First-principles data

## Mg3ZnO2S2 (space group C2)
PBEsol results
volume: 16 Å³ per atom

## Cu4ZnAl (space group C2/m), (100) plane strained biaxially by -1.5%
r²SCAN results
remark: doubtful: it relaxed to a cell whose proportions differ from the given one's by over 8%
volume: 12 Å³ per atom

## Ta8AlGaGe2 (space group P422)
HSE06 results
volume: 17 Å³ per atom

## BaCaZn2Ag2 (space group P-3m1)
PBEsol results
volume: 24 Å³ per atom